Calculated properties

DFT-r2SCAN gives neutral N at an interstitial site (Nᵢ) in tetragonal TiPt₆In in P4/mmm (periodic cell with 32 atoms) a density of states within about 0.4 eV of the Fermi energy of 0.462 states/eV per atom.
DFT-PBEsol gives a neutral Ce-on-Co antisite defect in CoCeSi in P4/nmm (24-atom host supercell) a density of states within about 0.4 eV of the Fermi energy of 2.152 states/eV per atom, a spin polarization P close to the Fermi level of 22.56 %, a total spin magnetic moment of the cell of 5.795 Bohr magnetons and a maximum site-projected spin moment of 0.441 Bohr magnetons.
r2SCAN+SOC gives a neutral vacant Hf site (Va_Hf) in rhombohedral Hf₂GaC in R-3m (periodic cell with 28 atoms) a density of states within about 0.4 eV of the Fermi energy of 0.383 states/eV per atom.
DFT-PBEsol predicts that tetragonal Fe₃Co₅ in I4/mmm has a density of states within about 0.4 eV of the Fermi energy of 1.304 states/eV per atom, a spin polarization P close to the Fermi level of -25.86 %, a Voigt–Reuss–Hill shear modulus of 80.36 GPa, an E_Hill of 213.5 GPa, a maximum site-projected spin moment of 2.529 Bohr magnetons and a polycrystalline Poisson's ratio ν (Hill average) of 0.328.